Simulation summary

| Formula | Symmetry | Case | Method | Remark | Result |
|---|---|---|---|---|---|
| amorphous SiO<sub>2</sub> with a surface OH density of 4.1 nm⁻² | - | band of the bend of OH bonded to Si (the higher in wavenumber of 2 such; one mode per cell) at the reacting site before the step O-H* + HfCl4 → O-HfCl3* + HCl, 1.5 nm² per periodic cell | GGA-PBEsol | not checked against measurements; one small patch, and a learned potential made the glass | infrared intensity (per cell, field normal to the surface) 21 km/mol |
| wurtzite GaN | P63mc | As on N's site next to Mn on Ga's site, charge -1, spin 5/2, about C3v symmetry, nucleus: Ga with 4 N at 1.95 to 1.96 Å, 4.64 Å from the atom with the most spin | HSE | - | quadrupole coupling eQVzz/h of ⁶⁹Ga 1.88 MHz; field-gradient asymmetry η 0.00; net spin on the atom (in its Voronoi cell) 0.011 electrons; net s spin on the atom (in its PAW sphere) 0.005 electrons; net p spin on the atom (in its PAW sphere) 0.006 electrons |
| pristine Cu(111) | - | surface Cu atom (bonded to H and 9 Cu, and to Si of the adsorbate; 0.1 Å above the adsorbate-free surface's top heavy atom) beside the adsorbed product of the step SiH3* → SiH2* + H* (earlier: SiH4 dissociates at its bond to H), surface concentration Γ = 1.14 nm⁻² | RPBE ΔSCF on r²SCAN+rVV10 geometries | its lab check passed, but had no case like this; the product may have lower forms | core-level Cu 2p3/2 binding energy (from the Fermi level, calibrated to one measured line) 933.03 eV; core-level Cu 2p3/2 binding-energy shift (relative to the substrate's own line) 0.22 eV |
| F-terminated Si(100)-(2×1) (one F per dimer atom) | - | surface Si atom (bonded to F and 3 Si, and to N of the adsorbate; 1.2 Å below the adsorbate-free surface's top heavy atom) beside intact adsorbed Ti(NMe2)4, surface concentration Γ = 0.85 nm⁻² | r²SCAN on r²SCAN+rVV10 geometries | partly dissociated, with a bond stretched by over 18%; at best metastable, as a reacted form is lower | Bader charge of Si (ground state) 1.28 e; Bader charge of Si (with the core hole, counting its charge) 0.17 e |
| cleavage of the In–P bond by HF in water for the In(OH)<sub>2</sub>(H<sub>2</sub>O)-PH<sub>2</sub> cluster model of InP | - | with 2 extra explicit water molecules and 1 M etchant, route where the new group first attaches to the metal | r²SCAN-D4/SMD//B3LYP-D4 | this method missed its lab check; includes the metal's uptake of water; the metal may hold too few waters | Gibbs energy of the reactant complex relative to the separated reactants (25 °C) -23.8 kJ/mol; Gibbs energy of the first transition state relative to the separated reactants (H transfer, 25 °C) 45.4 kJ/mol; Gibbs energy of the first intermediate relative to the separated reactants (with the bond whole and no new group other than water on the metal, 25 °C) 10.0 kJ/mol; Gibbs energy of the second transition state relative to the separated reactants (In-F forms and In-O breaks, 25 °C) 33.3 kJ/mol; Gibbs energy of the second intermediate relative to the separated reactants (with the bond whole and a new group other than water on the metal, 25 °C) -2.0 kJ/mol; Gibbs energy of the third transition state relative to the separated reactants (In-P breaks, 25 °C) 7.0 kJ/mol |
| Pd in place of one Si atom 0.5 Å below the Si/Ti-terminated C54-TiSi2(131) surface | - | axes a < b < c | rev-vdW-DF2 | this method missed its lab check on pure metals | substitution energy (Pd taken from solid Pd, Si returned to solid Si) -0.11 eV; segregation energy (from the like site 4.6 Å deep, negative if this site is favored) -1.24 eV |
| amorphous Si<sub>3</sub>N<sub>4</sub> surface terminated with 4.3 NH<sub>2</sub> and 4.3 NH groups per nm² | - | band of the antisymmetric N-H stretch of NH2 bonded to Si (the lower in wavenumber of 2 such; one mode per cell) at the reacting site before the step N-H* + HfCl4 → N-HfCl3* + HCl, 1.2 nm² per periodic cell | r²SCAN+rVV10 | not checked against measurements; one small patch, and a learned potential made the glass | infrared intensity (per cell, field normal to the surface) 0.7 km/mol |
| HZO | Pc, monoclinic | Co-for-Hf substitution, polar orthorhombic phase, Hf and Zr in alternate (001) planes, charge -1, spin 2, about C1 symmetry, nucleus: Co with 6 O at 1.86 to 2.22 Å, part of the defect and with the most spin | PBEsol on HSE06 geometries | transition-metal guests' couplings missed their lab check; the orbital term is left out, and may be large | isotropic ⁵⁹Co hyperfine coupling a -118 MHz; axial ⁵⁹Co hyperfine coupling b (A∥ = a + 2b) 41.4 MHz |